| crystal | space group | functional | remark | result | experiment |
|---|---|---|---|---|---|
| ordered NbTe$_{1.5}$S$_{0.5}$ | P3m1, No. 156 | r²SCAN+rVV10 | - | μ$_{0M}$ 0.12 T; spin polarization ratio at the Fermi level -41 % | - |
| PtNa$_{2}$H$_{4}$ | I4/mmm, No. 139 | r²SCAN | - | platinum 5d occupation number per atom 9.1; occupied Pt 5d band centre relative to the VBM -1.19 eV; hydrogen 1s occupation number per atom 1.3; occupied H 1s band centre relative to the VBM -2.37 eV | - |
| C$_{15}$H$_{13}$Cl$_{2}$CoN$_{5}$S | P$\bar{1}$, No. 2 | r²SCAN+rVV10 | - | cobalt 3d occupation number per atom 7.3; occupied Co 3d band centre relative to the VBM -2.10 eV; carbon 2p occupation number per atom 2.7; occupied C 2p band centre relative to the VBM -5.59 eV; nitrogen 2p occupation number per atom 2.9; occupied N 2p band centre relative to the VBM -5.83 eV | - |
| cubic zirconium oxide | - | r²SCAN | - | G-modulus 116 GPa; tensile modulus 302 GPa; ν 0.30; crystal density 6.21 g/cm3; bulk modulus of elasticity 257 GPa; universal anisotropy index A^U 1.9 | Young's modulus 200 GPa (cubic, ceramic, 293 K), Poisson's ratio 0.31 (cubic, 298 K), density 5.89 g/cm³ (cubic, single crystal, synthetic gem cubic zirconia); ZrO2 (cubic, Fm-3m): bulk modulus 239 GPa (film, nanostructure, nanocrystalline, 5-10 nm grains, stabilizer-free, derived from indentation, nanoindentation); ZrO2 (monoclinic, P21/c): shear modulus 97 GPa (polycrystal, extrapolated to zero porosity) |
| MgRh2RuO6 | R3 | r²SCAN shifted to the HSE06 gap | - | calculated onset energy in excess of the band gap E$_{g}$ 0.13 eV; direct-transition absorption onset at α = 10 × 10⁴ cm⁻¹ 1.84 eV; direct optical absorption coefficient α at λ = 589 nm 9.5 per μm; theoretical maximum power conversion efficiency of a 0.5 μm thick solar cell from direct absorption 24.8 % | - |
| Al$_{3}$Ni$_{4}$Ti | P4/mmm, No. 123 | r²SCAN | - | unscreened free-carrier plasma energy ħω_p 4.99 eV; minimum unscreened plasma energy over polarizations 4.81 eV; lowest plasmon energy ħω_pl 17.39 eV; solar absorptance at zero transmittance 46 %; VLT (10 nm film) 24 %; hyperbolic bandwidth 0.00 eV | - |
| AgPtCa$_{6}$Sr$_{2}$ | Fm$\bar{3}$m, No. 225 | r²SCAN | - | minimum calcium–platinum bond distance d$_{min}$ 2.82 Å; minimum calcium–silver bond distance d$_{min}$ 3.01 Å; minimum strontium–calcium bond distance d$_{min}$ 4.12 Å | - |
| AlSr$_{2}$Si | P2$_{1}$/m, No. 11 | r²SCAN | - | ρλ along the worst axis 72.0 ×10⁻¹⁶ Ω m² | - |
| Ag$_{4}$SrSi$_{2}$ | Cmmm, No. 65 | r²SCAN | - | silver 4d occupation number per atom 9.8; centroid of the occupied Ag 4d PDOS (E$_{F}$ = 0) -5.11 eV; silicon 3p occupation number per atom 3.4; centroid of the occupied Si 3p PDOS (E$_{F}$ = 0) -3.04 eV | - |
| SnCoLa$_{2}$O$_{6}$ | P2$_{1}$/c, No. 14 | r²SCAN+U | - | C$_{46}$ 3.6 GPa | - |
| CsSb$_{2}$S$_{4}$ | P$\bar{1}$, No. 2 | r²SCAN+rVV10 | - | C$_{45}$ -1.8 GPa; C$_{46}$ 4.4 GPa; C$_{56}$ -1.0 GPa | - |
| C$_{34}$H$_{22}$S$_{4}$ | C2/m, No. 12 | r²SCAN+rVV10 | - | mean C Bader volume 11.1 Å^3; mean H Bader volume 6.5 Å^3; mean S Bader volume 23.8 Å^3 | - |
| ordered Ni$_{7}$Ga$_{0.5}$Al$_{0.5}$ | P4/mmm, No. 123 | r²SCAN | metallic, and in good metals electrons carry most of the heat | B/G 2.12; speed of sound (longitudinal) 6.21 km s⁻¹; v$_{t}$ 3.34 km s⁻¹; average sound velocity 3.73 km s⁻¹; T$_{D}$ 503 K; minimum lattice thermal conductivity 1.5 W/mK | - |
| NiCoV$_{2}$ | P4/mmm, No. 123 | r²SCAN | metallic, and in good metals electrons carry most of the heat | B/G 2.49; speed of sound (longitudinal) 6.45 km s⁻¹; v$_{t}$ 3.30 km s⁻¹; average sound velocity 3.70 km s⁻¹; T$_{D}$ 486 K; minimum lattice thermal conductivity 1.4 W/mK | - |
| Cu$_{2}$Br$_{3}$F | C2/m, No. 12 | r²SCAN+U+rVV10 | - | mean atomic volume 22.7 Å^3/atom | - |
| La5Ru | C2/m | r²SCAN | - | C$_{44}$ 8.2 GPa; C$_{55}$ 17.9 GPa; C$_{66}$ 17.2 GPa; C$_{15}$ -2.9 GPa; C$_{25}$ -7.1 GPa; C$_{35}$ 5.4 GPa | - |